Simulation summary

* MgSnO$_2$ (Imma, orthorhombic): evGW0@r2SCAN calculated energy band gap 3.06 eV
* antifluorite Mg$_2$C, -1.5% isotropic strain within the (001) plane: rSCAN calculated energy band gap 0.98 eV